Calculated properties

layer of atomic O on the Al/Sc-terminated Al3Sc(111) surface, oxygen coverage 10.3 nm⁻² by r2SCAN+rVV10 on rescaled rev-vdW-DF2 geometries (remark: the same calculation in rev-vdW-DF2 missed its lab check on pure metals; the layer reconstructs the surface, and other reconstructions may be lower) => mean adsorption energy per O atom (O taken from gaseous H2O minus H2, negative if exothermic) -2.42 eV